Simulation summary

- Al(CH₂CHCH₂)(CH₃)₂(ads) → Al(CH₃)₂(ads) + CH₂CHCH₂(ads) on mixed-terminated (Al/Ir) IrAl(110): r2SCAN+rVV10//rev-vdW-DF2 (remark: the same calculation in rev-vdW-DF2 missed its lab check) Ea from the adsorbed reactant 0.40 eV, ETS − E(gas-phase reactant) -2.83 eV
- CH₃NH₂* → CH₃* + NH₂* on Ni(111): RPBE//rev-vdW-DF2 Ea from the adsorbed reactant 2.02 eV, ETS − E(gas-phase reactant) 1.56 eV
- the reaction RuH2(PF3)3* → RuH2(PF3)2* + PF3* on Ru/Si-terminated CsCl-type RuSi(110): optB88-vdW//rev-vdW-DF2 (remark: the same calculation in rev-vdW-DF2 missed its lab check) Ea from the adsorbed reactant 0.72 eV
- decomposition of adsorbed RhCl(CO) to adsorbed RhCl and adsorbed CO on Rh(111) with 4.0 preadsorbed I atoms per nm², 1.01 nm² surface supercell: optB88-vdW//rev-vdW-DF2 (remark: the same calculation in rev-vdW-DF2 missed its lab check on clean surfaces' barriers; the barrier may be too high, as the path starts above the reactants' lowest state; the saddle has no imaginary mode on a rigid slab) Ea from the adsorbed reactant 0.72 eV, Ea of the reverse step, with the products adsorbed apart as the reference 0.50 eV, difference in gas-referenced transition-state energy between the covered and clean surfaces (covered − clean) 0.44 eV
- MoO(CH₂CHCHCH₂)* → MoO* + CH₂CHCHCH₂* on Mo(110): RPBE//rev-vdW-DF2 (remark: close to its periodic image, so may depend on the cell's size) Ea from the adsorbed reactant 0.87 eV
- loss of one I atom from adsorbed MoO₂I₂ to the surface, forming MoO₂I* and I*, on Si-terminated Mo₃Si(110): r2SCAN+rVV10//rev-vdW-DF2 (remark: the same calculation in rev-vdW-DF2 missed its lab check; it probably has a faster way to split) Ea from the adsorbed reactant 0.61 eV, ETS − E(gas-phase reactant) -3.59 eV
- reaction Ir(hfac)(CO)2* → Ir(CF3C(O)CC(CF3)O)(CO)2* + H* on Ir(211), hfac: hexafluoroacetylacetonate: optB88-vdW//rev-vdW-DF2 (remark: the same calculation in rev-vdW-DF2 missed its lab check) Ea from the adsorbed reactant 1.64 eV, ETS − E(gas-phase reactant) -2.48 eV
- reaction SiH3I* → SiH3* + I* on Si-terminated ZrSi2(021) (axes c < a < b): optB88-vdW//rev-vdW-DF2 (remark: the same calculation in rev-vdW-DF2 missed its lab check) Ea from the adsorbed reactant 0.04 eV, ETS − E(gas-phase reactant) -0.55 eV
- ring → chain transition of a C6 cluster adsorbed on the silicon-terminated (101̄2) face of NbSi₂, chain-C6: a chain of bare carbon atoms, ring-C6: a ring of bare carbon atoms: r2SCAN+rVV10//rev-vdW-DF2 (remark: the same calculation in rev-vdW-DF2 missed its lab check; the surface itself rearranges) Ea from the adsorbed reactant 0.47 eV
- reaction Ru(PhEt)(chd)* → Ru(PhEt)* + chd* on Ru(0001), PhEt: ethylbenzene, chd: 1,3-cyclohexadiene: RPBE//rev-vdW-DF2 (remark: the path may rise further; only an estimate, as no saddle converged; the reactant is unbound in this method, so this means little) Ea from the adsorbed reactant 1.70 eV
- the reaction cyclo[C(CCH)CCHCHCH]* → cyclo[C(CC)CCHCHCH]* + H* on Al/Co-terminated CoAl(110): optB88-vdW//rev-vdW-DF2 (remark: the same calculation in rev-vdW-DF2 missed its lab check) Ea from the adsorbed reactant 1.08 eV
- the reaction CH3CHC* → CH2CHC* + H* on Ni-terminated δ-Ni2Si(100) (axes b < a < c): optB88-vdW//rev-vdW-DF2 (remark: the same calculation in rev-vdW-DF2 missed its lab check) Ea from the adsorbed reactant 1.03 eV
- the reaction Mo(N(CH3)2)4* → Mo(N(CH3)2)3* + N(CH3)2* on Si-terminated tetragonal MoSi2(112) precovered with 3.6 N(CH3)2 per nm², 1.65 nm² cell: rev-vdW-DF2 (remark: this method missed its lab check on clean surfaces' barriers; DFT didn't follow the whole path) Ea from the adsorbed reactant 2.16 eV, ETS − E(gas-phase reactant) 1.43 eV
- elementary step SiCl₂N(CH₃)₂* + * → N(CH₃)₂* + SiCl₂* on Si-terminated TiSi₂(111) in the C54 phase: rev-vdW-DF2 (remark: this method missed its lab check) Ea from the adsorbed reactant 0.70 eV
- elementary step Co(CH₃CH(CH₃)NCHCNCH(CH₃)CH₃)(ads) → Co(ads) + CH₃CH(CH₃)NCHCNCH(CH₃)CH₃(ads) on the mixed Co/Si-terminated CoSi(100) surface: rev-vdW-DF2 (remark: this method missed its lab check) Ea from the adsorbed reactant 1.19 eV
- reaction Al(EtCp)(CH3)2* → Al(EtCp)(CH3)* + CH3* on Al-terminated RuAl(100): r2SCAN+rVV10//rev-vdW-DF2 (remark: the same calculation in rev-vdW-DF2 missed its lab check) Ea from the adsorbed reactant 0.95 eV, ETS − E(gas-phase reactant) -0.79 eV
- loss of one Cl atom from adsorbed SiCl₂F₂ to the surface, forming SiClF₂* and Cl*, on Si-terminated TaSi₂(101̄2): optB88-vdW//rev-vdW-DF2 (remark: the same calculation in rev-vdW-DF2 missed its lab check) Ea from the adsorbed reactant 0.69 eV, ETS − E(gas-phase reactant) 0.27 eV
- dissociation of SiCl₃N(C(CH₃)(NCH(CH₃)₂))(CH(CH₃)₂)* into SiCl₂N(C(CH₃)(NCH(CH₃)₂))(CH(CH₃)₂)* and Cl* on the Si-terminated CoSi₂(111) surface: r2SCAN+rVV10//rev-vdW-DF2 (remark: the same calculation in rev-vdW-DF2 missed its lab check; a lower, chelated state may have been missed) Ea from the adsorbed reactant 1.11 eV
- reaction cyclo[CH2CH2CH2CH2CH2]* → cyclo[CH2CH2CH2CH2CH]* + H* on N-terminated ε-TaN(10-11): rev-vdW-DF2 (remark: this method missed its lab check) Ea from the adsorbed reactant 0.31 eV, ETS − E(gas-phase reactant) -0.47 eV
- Mo(NH₂)I₂* → Mo(HI)(NH)I* on the Mo/N-terminated β-Mo₂N(001) surface: optB88-vdW//rev-vdW-DF2 (remark: the same calculation in rev-vdW-DF2 missed its lab check; the program warned about an electronic state; the barrier may be far too high, as the path may not begin at the reactant's lowest pose; only an estimate, as no saddle converged) Ea from the adsorbed reactant 2.79 eV
- the reaction tmm* → CH2C(CH)CH2* + H* on Al-terminated θ-CuAl2(001), tmm: trimethylenemethane: optB88-vdW//rev-vdW-DF2 (remark: the same calculation in rev-vdW-DF2 missed its lab check; the surface itself rearranges) Ea from the adsorbed reactant 1.82 eV
- BH₂N(C(CH₃)(NCH₃))(CH₃)* → BHN(C(CH₃)(NCH₃))(CH₃)* + H* on the Cu(111) surface: r2SCAN+rVV10//rev-vdW-DF2 (remark: the same calculation in rev-vdW-DF2 missed its lab check) Ea from the adsorbed reactant 0.71 eV, ETS − E(gas-phase reactant) -1.02 eV
- SiF₂I* dissociation to SiFI* + F* on Si-terminated PtSi(011) (cell axes ordered b < a < c): RPBE//rev-vdW-DF2 Ea from the adsorbed reactant 0.80 eV
- IrF₅* dissociation to IrF₄* + F* on Si-terminated IrSi(011) (cell axes ordered b < a < c): rev-vdW-DF2 (remark: this method missed its lab check) Ea from the adsorbed reactant 0.19 eV
- AlH₂I* dissociation to AlH₂* + I* on the NiAl(110) surface exposing both Al and Ni: optB88-vdW//rev-vdW-DF2 (remark: the same calculation in rev-vdW-DF2 missed its lab check) Ea from the adsorbed reactant 0.08 eV, ETS − E(gas-phase reactant) -1.92 eV
- the reaction CHCCH* → CHC* + CH* on W(110): r2SCAN+rVV10//rev-vdW-DF2 (remark: the same calculation in rev-vdW-DF2 missed its lab check) Ea from the adsorbed reactant 0.36 eV
- the reaction Al(C2H5)3* → Al(C2H5)2* + C2H5* on Al/Rh-terminated RhAl(110): rev-vdW-DF2 (remark: this method missed its lab check) Ea from the adsorbed reactant 0.24 eV, ETS − E(gas-phase reactant) -1.50 eV
- the reaction SiF3I* → SiF2I* + F* on Si-terminated NiSi2(111): RPBE//rev-vdW-DF2 (remark: the path may rise further; only an estimate, as no saddle converged; the reactant is unbound in this method, so this means little) Ea from the adsorbed reactant 0.77 eV
- the reaction SiH2F* → SiH2* + F* on Si-terminated Mo5Si3(110): r2SCAN+rVV10//rev-vdW-DF2 (remark: the same calculation in rev-vdW-DF2 missed its lab check) Ea from the adsorbed reactant 1.22 eV
- the reaction CHCHC* → CHC* + CH* on Co(0001): r2SCAN+rVV10//rev-vdW-DF2 (remark: the same calculation in rev-vdW-DF2 missed its lab check; the barrier may be too low, as DFT didn't follow the whole path) Ea from the adsorbed reactant 0.93 eV